Simulation summary

| Compound | System | Functional | Remark | E$_{slab}$+ads − E$_{slab}$ − E$_{ads}$,free [eV] |
|---|---|---|---|---|
| HNEt2 adsorbed on bare RuAl(110) | coverage 1.00 × 10¹⁴ cm⁻², molecular state | vdW-DF2 | the same calculation in r2SCAN+rVV10 missed its lab check | -0.85 |